Calculations on Ge substituting for Al (Ge$_\text{Al}$) in wurtzite AlN (charge -1, atom: Al with 5 N at 1.95 to 2.05 Å, 4.7 Å from the defect) with r²SCAN yield an Al Bader charge q (ground state) of 2.43 e and a defect-induced change in the Bader charge on aluminum of 0.02 e.
Calculations on a surface Al atom (bonded to 4 O, and to Cl of the adsorbate; 1.0 Å below the adsorbate-free surface's top heavy atom) beside reacted TiCl4 (split into Cl3Ti (on Al and O) and Cl (on Al)) on pristine surface of amorphous Al$_{2}$O$_{3}$ (coverage 0.90 × 10¹⁴ cm⁻²) with r2SCAN on r2SCAN+rVV10 geometries (remark: one small patch, and a learned potential made the glass; other products may be lower) yield a ground-state QTAIM charge of Al of 2.48 e and a Bader charge on Al in the core-hole state, including the charge of the hole of 2.88 e.
Calculations on an Al atom (bonded to 4 O at 1.73 to 1.80 Å; 2.7 Å into the amorphous Al2O3 from the electrode's outer plane) in a stack of amorphous Al2O3 between TiN(001) electrodes with r²SCAN (remark: one small model of the interface; the stack has a lower, rebuilt form) yield a ground-state QTAIM charge of Al of 2.58 e and an on-site electron population difference, core-hole state minus ground state, in bands within ~1 eV of E$_{F}$ of 0.01.
With r2SCAN on r2SCAN+rVV10 geometries, we obtain for a surface Al atom (bonded to 6 Ni and 3 Al, and to O and C of the adsorbate; 0.1 Å above the adsorbate-free surface's top heavy atom; one of 2 alike) beside intact adsorbed Mo(CO)6 on bare NiAl (110) substrate (coverage 1.08 × 10¹⁴ cm⁻²) (remark: at best metastable, as a reacted form is lower) a ground-state QTAIM charge of Al of 1.83 e and a Bader charge on Al in the core-hole state, including the charge of the hole of 0.47 e.